Calculations on the point defect Ni_In in bixbyite indium sesquioxide (Ia-3) (charge 0, spin 1/2, on the In site with 6 O at a mean 2.18 Å, about Ci symmetry, nucleus: Ni with 6 O at 1.96 to 2.18 Å, part of the defect and with the most spin) with r²SCAN on HSE06 geometries (remark: transition-metal guests' couplings missed their lab check; the orbital term is left out, and may be large) yield an axial nickel-61 hyperfine coupling constant b (convention A∥ = a + 2b) of -60.8 MHz.